At the r2SCAN+D4 level, trigonal GaTeI [No. 164] shows a density-of-states mass of the electrons of 0.46 mₑ, an electrons' least distance to the next band, among the states near their edge of 0.48 eV, an electron mass in the lightest direction of 0.23 mₑ, an electron mass in the heaviest direction of 0.72 mₑ, an electrons' distance to the next band at their edge of 0.59 eV and a density-of-states mass of the holes of 3.94 mₑ.

At the r2SCAN+rVV10 level, trigonal Li2GeTe2 [No. 164] shows a density of 4.67 g/cm³, an energy above competing phases of 98 meV/atom and a cohesive energy of 3.10 eV/atom.